{"compound": "isolated slab with 6 metal-atom layers built from bulk P42/nmc ZrO₂ in the (101) orientation", "system": "indexed on a 3.6 × 3.6 × 5.2 Å cell, bare, doped with 1 Sr for Zr and 1 O vacancy per 45 Å² cell, dopants in the second cation layer", "method": "r2SCAN+rVV10", "remark": "not checked against measurements", "solution energy (taking up rock-salt SrO and giving off monoclinic ZrO2) [eV per Sr]": -0.510, "change on doping in the vacuum-level step (face near the dopants minus far face) [eV]": -0.85}
{"compound": "unsupported (1̄11) nanosheet comprising 6 cationic layers of m-Hf₀.₅Zr₀.₅O₂ (P21/c)", "system": "Hf and Zr in alternate planes, bare, doped with 1 Sr for Hf and 1 O vacancy per 44 Å² cell, dopants in the outermost cation layer", "method": "r2SCAN on r2SCAN+rVV10 geometries", "remark": "not checked against measurements", "solution energy (taking up rock-salt SrO and giving off monoclinic HfO2) [eV per Sr]": -0.892, "change on doping in the vacuum-level step (face near the dopants minus far face) [eV]": -1.29}